DFT results

PW91 run on yttrium manganese selenide (Y₂MnSe₄) (space group P3m1, no. 156), at 1.5 gigapascals finished: net magnetic moment μ = 0.71 μB per atom
LAK run on Mo₃Fe₃Ga₂ intermetallic (space group R3̄m, no. 166) finished: net magnetic moment μ = 0.91 μB per atom
DFT (r2SCAN) run on ReSSe, 2D slab, using the WSSe cell parameters finished: net magnetic moment μ = 0.32 μB per atom
PBEsol+U run on copper chloride (CuCl₂), 2D slab, in-plane uniaxial ε = +3%, ⊥ shortest lattice translation, other dimensions kept constant (remark: doubtful: it relaxed to a cell whose proportions differ from the given one's by over 8%) finished: net magnetic moment μ = 0.33 μB per atom
DFT-PBE run on Co₄Cu₃ intermetallic (space group P3m1, no. 156), shear strain of +4.5% between the [11̄00] and [112̄0] directions finished: net magnetic moment μ = 0.90 μB per atom
PBE+U run on Eu₄Sc₇Ru₄ intermetallic (space group Fm3̄m, no. 225) finished: net magnetic moment μ = 1.91 μB per atom
rev-vdW-DF2 run on V2WMoSe8 (space group P-6m2) finished: net magnetic moment μ = 0.14 μB per atom
PBE+U run on potassium strontium manganese oxide (KSrMnO₃) (space group Cmce, no. 64) finished: net magnetic moment μ = 0.00 μB per atom
DFT (LDA) run on Mn₃Fe₃Co₂ intermetallic (space group P4̄m2, no. 115) finished: net magnetic moment μ = 1.77 μB per atom
LAK run on FeCoB (space group Amm2), +3% uniaxial strain along [100] finished: net magnetic moment μ = 1.46 μB per atom
DFT-PBE run on magnesium cadmium cobalt oxide (MgCd₂Co₃O₆) (space group P3m1, no. 156) finished: net magnetic moment μ = 0.76 μB per atom
SCAN run on Ni (space group Fm3̄m, no. 225) finished: net magnetic moment μ = 0.79 μB per atom; vs expt.: saturation moment per atom 0.606 μB (fcc, 0 K)